First-principles data

Compound, Space group, Case, experiment, Functional, Remark, Result
Ga3Al4As2Sb5, P1, "Sn substituting for Al (SnAl) (site 3 of 4), substitution level 1/8", -, r2SCAN meta-GGA, doubtful, ΔE_sub 1.35 eV
Al2Se3, Imm2, "(1 1 0) surface, film 7.3 angstroms in thickness", -, BLYP, -, electron affinity 3.38 eV
ordered SnTe0.75S0.25, Cmc21, -, -, HSE06 hybrid DFT, doubtful: it includes the strain energy of another functional's geometry, energy relative to the composition-weighted average of SnS and SnTe in their Pnma forms 17.63 meV per atom
Mg3V2O8, Cmce, "Co substituting for V, 1 in 4", "undoped Mg3V2O8 (Cmce): optical gap = 3.85 eV (fundamental absorption boundary, optical absorption)", CAM-B3LYP, -, theoretical largest energy gap near the Fermi level 6.046 eV; theoretical gap between the highest occupied and lowest unoccupied levels 6.046 eV